Calculated properties

| Compound | Theory | Result |
|---|---|---|
| ligand-exchange pathway from W(CH<sub>3</sub>)<sub>6</sub> + Si<sub>2</sub>H<sub>6</sub> to WH(CH<sub>3</sub>)<sub>5</sub> + CH<sub>3</sub>SiH<sub>2</sub>SiH<sub>3</sub> in the gas phase | ωB97X-D3(BJ) | r(W–H) for the bond formed in the first product 1.68 Å; Mayer bond order (MBO) of the newly formed W–H bond in the first product 0.91; Hirshfeld partial charge on the W atom of the first product 0.58 e; interatomic distance R(Si-C) of the newly created bond in the second product 1.88 Å; BO_Mayer(Si–C) of the new bond in product 2 1.11; Hirshfeld atomic charge of silicon at the reaction centre in the second product 0.23 e |
| gas-phase protolysis WH2Cp2 + CH3C(O)OH → WH(CH3C(O)O)Cp2 + H2 | ωB97X-D3(BJ) | r(W–H) of the reacting bond in the first reactant 1.70 Å; Mayer's bond order for the reacting tungsten-hydrogen bond in the first-listed reactant 0.90; Hirshfeld atomic charge on tungsten in reactant 1 0.17 e; H–O interatomic distance for the bond undergoing reaction in the second reactant 0.97 Å; MBO of the reacting H–O bond in reactant 2 0.95 |
| ligand-exchange pathway from WOF<sub>4</sub> + SiH(CH<sub>3</sub>)<sub>3</sub> to WH(O)F<sub>3</sub> + SiF(CH<sub>3</sub>)<sub>3</sub> in the gas phase | ωB97X-D3(BJ) | r(W–H) for the bond formed in the first product 1.71 Å; Mayer bond order (MBO) of the newly formed W–H bond in the first product 0.94; Hirshfeld partial charge on the W atom of the first product 0.90 e; interatomic distance R(Si-F) of the newly created bond in the second product 1.62 Å; BO_Mayer(Si–F) of the new bond in product 2 1.07; Hirshfeld (stockholder) charge on the second product's Si atom 0.45 e |